F/HfN(100) with 19.6 F atoms nm⁻² adsorbed on the originally clean surface, 0.81 nm² surface cell by rev-vdW-DF2//r²SCAN+rVV10 (remark: a rebuilt layer, which a real surface needn't reach; the slab may be too thin) -> work function Φ 7.22 eV, Δφ vs. the unmodified surface 4.38 eV
TaN (space group Fm-3m), free-standing 0.99 nm diameter [100] nanowire, 32 atoms per repeat, as Ta16N16 by PBEsol on rescaled r²SCAN geometries (remark: this method missed its lab check on elements' work functions) -> work function 3.32 eV
Al3Os2 (space group I4/mmm, tetragonal), unsupported 0.67-nm-thick nanosheet with (101) faces, made, 11-atomic-layer slab with two Al-terminated surfaces, each cleaved 0.59 Å above the underlying Al layer by r2SCAN (remark: this method missed its lab check on elements' work functions) -> work function 3.90 eV
O/ZrN(100) with 4.8 O atoms nm⁻² adsorbed on the originally clean surface, 0.84 nm² surface cell by r²SCAN+rVV10 (remark: a rebuilt layer, which a real surface needn't reach) -> work function Φ 3.67 eV, Δφ vs. the unmodified surface 1.39 eV
Au (space group Fm-3m), free-standing 0.71 nm thick (111) film, 3 atomic layers, with 6.8 H atoms/nm² adsorbed in an ordered layer on the top face by PBEsol on rescaled r²SCAN geometries (remark: this method missed its lab check on elements' work functions) -> (Φ_top + Φ_bottom)/2 5.19 eV
adlayer of dmap on Al-terminated NiAl(100), 1.0 nm² cell, dmap: 1-dimethylamino-2-propoxide by rev-vdW-DF2 -> Φ(θ = 4.0 nm⁻²) 2.45 eV, Bader net charge per adsorbed species (mean) at 4.0/nm² -0.99 e
N/Ru(10-10) with 17.4 N atoms nm⁻² adsorbed on the originally clean surface, 0.92 nm² surface cell by r²SCAN+rVV10 (remark: a rebuilt layer, which a real surface needn't reach; r2SCAN+rVV10's magnetism here may be an artefact; this method missed its lab check on level shifts) -> work function Φ 5.40 eV, Δφ vs. the unmodified surface 0.54 eV
niobium monophosphide (NbP) (space group I41md, tetragonal), unsupported 1.09-nm-thick nanosheet with (112) faces, made, 10 atomic layers thick, inequivalent surfaces, Nb-terminated top covered by an ordered hydrogen overlayer at 3.4 atoms nm⁻² by PBEsol on rescaled r²SCAN geometries (remark: this method missed its lab check on elements' work functions) -> (Φ_top + Φ_bottom)/2 4.28 eV
F/Ag(111) with 13.9 F atoms nm⁻² adsorbed on the originally clean surface, 0.86 nm² surface cell by r²SCAN+rVV10 (remark: a rebuilt layer, which a real surface needn't reach; this method missed its lab check on level shifts) -> work function Φ 5.57 eV, Δφ vs. the unmodified surface 1.07 eV
AlSc (space group Pm-3m, cubic), unsupported 2.39-nm-thick nanosheet with (110) faces, made, 10-atomic-layer-thick film by RPBE on rescaled r²SCAN geometries (remark: this method missed its lab check on elements' work functions) -> work function 3.48 eV
(010)-oriented NiSi (Pnma axes, b shortest) with 0.9 oxygen atoms per square nanometer adsorbed on its previously bare surface, 1.13 nm² surface cell by rev-vdW-DF2//r²SCAN+rVV10 (remark: a rebuilt layer, which a real surface needn't reach; the starting surface has a lower form) -> work function Φ 5.06 eV, Δφ vs. the unmodified surface 0.19 eV
a rearranged form of bare C54-TiSi2(001), after adsorbing 0.6 O per nm², 1.57 nm² cell by r²SCAN+rVV10 (remark: a rebuilt layer, which a real surface needn't reach) -> work function Φ 4.50 eV, Δφ vs. the unmodified surface 0.00 eV
Ru2Al3 (space group I4/mmm), free-standing 0.44 nm diameter [110] nanowire, 5 atoms per repeat, as Al3Ru2 by r2SCAN (remark: this method missed its lab check on elements' work functions; magnetic here, unlike the bulk, perhaps spuriously) -> work function 4.32 eV
PtSi (space group Pnma), free-standing 1.45 nm thick (010) film, 8 atomic layers by r2SCAN (remark: this method missed its lab check on elements' work functions) -> work function 4.96 eV
surface-bound CH2CHCH2 on the (100) facet of iridium, surface cell area 1.19 nm² by rev-vdW-DF2 (remark: a forced packing, past saturation) -> Φ(θ = 6.7 nm⁻²) 4.38 eV, Bader net charge per adsorbed species (mean) at 6.7/nm² -0.19 e
one Sr atom on free-standing monolayer 1T-TiS2 with two S vacancies, one in each face and as close as they can be, where it lands, in a periodic sheet of 46 atoms by r²SCAN+rVV10 -> WF, atom side 5.45 eV
H/NbN(100) with 7.7 H atoms nm⁻² adsorbed on the originally clean surface, 0.78 nm² surface cell by rev-vdW-DF2//r²SCAN+rVV10 (remark: a rebuilt layer, which a real surface needn't reach) -> work function Φ 3.31 eV, Δφ vs. the unmodified surface -0.25 eV
an adlayer of acac on Al-terminated Ni2Al3(10-11), 1.93 nm² cell, acac: acetylacetonate by rev-vdW-DF2 (remark: the surface itself rearranges; at best metastable in rev-vdW-DF2; a forced packing, past saturation) -> Φ(θ = 4.7 nm⁻²) 2.52 eV
Ru2Si (space group Pnma, orthorhombic), unsupported 0.7-nm-thick nanosheet with (100) faces, made, 16 atomic layers thick, Ru surface and Si subsurface layers on each side, 0.18 Å apart before relaxation by PBEsol on rescaled r²SCAN geometries (remark: this method missed its lab check on elements' work functions) -> work function 4.62 eV
SiCl/Ti5Si3(0001), Si/Ti-terminated surface, surface cell area 1.44 nm² by rev-vdW-DF2 -> Φ(θ = 8.3 nm⁻²) 5.59 eV, Bader net charge per adsorbed species (mean) at 8.3/nm² -0.43 e, Φ(θ = 10.4 nm⁻²) 5.51 eV, Bader net charge per adsorbed species (mean) at 10.4/nm² -0.26 e
tantalum monocarbide (TaC) (space group Fm-3m, cubic), isolated [100] wire in vacuum, 0.62 nm in diameter,, 12 atoms per unit cell, composition Ta6C6 by RPBE on rescaled r²SCAN geometries (remark: this method missed its lab check on elements' work functions) -> work function 3.26 eV
an adlayer of atomic Si on Al/Cu-terminated θ-CuAl2(101), 1.41 nm² cell by rev-vdW-DF2 (remark: the surface itself rearranges; lies above a mixture of thinner and denser layers in rev-vdW-DF2) -> Φ(θ = 6.4 nm⁻²) 4.71 eV, Bader net charge per adsorbed species (mean) at 6.4/nm² -0.81 e, Φ(θ = 8.5 nm⁻²) 4.70 eV, Bader net charge per adsorbed species (mean) at 8.5/nm² -0.61 e
Al3Pd2 (space group P-3m1, trigonal), unsupported 3.1-nm-thick nanosheet with (0001) faces, made, 30 atomic layers thick, Al surface and Pd subsurface layers on each side, 1.02 Å apart before relaxation by RPBE on rescaled r²SCAN geometries (remark: this method missed its lab check on elements' work functions) -> work function 4.22 eV
molybdenum monophosphide (MoP) (space group P-6m2, hexagonal), unsupported 0.65-nm-thick nanosheet with (11-20) faces, made, 4-atomic-layer slab, ordered N adsorption on the top side at a coverage of 5.6 × 10¹⁴ atoms/cm² by r2SCAN (remark: this method missed its lab check on elements' work functions; magnetic here, unlike the bulk, perhaps spuriously) -> (Φ_top + Φ_bottom)/2 4.83 eV